Computed values

formula	system	functional	remark	C_Q(¹⁷O) [MHz]	asymmetry η_Q of the quadrupole coupling tensor
amorphous InGaZnO4	O atom (bonded to 4 Zn; 3.79 Å from the defect) at an O vacancy holding one H (charge +1; as H on metal; the missing O was bonded to 2 In and 2 Zn; nearest metals In at 2.0 Å, Zn at 2.2 Å, Zn at 2.2 Å, In at 2.6 Å and Zn at 3.2 Å)	r2SCAN	such values missed their lab check; a learned potential made the glass	3.27	0.44